Computed values

Formula  Space group  Theory  Result
Nb10Ga3Sn3  Fmm2  r²SCAN  real part of the dielectric constant at a wavelength of 633 nm 3.2; optical dielectric constant (imaginary part, 633 nm) 23
TiMo2Ge6  C222, orthorhombic  r²SCAN  N(EF) 0.32 per eV per atom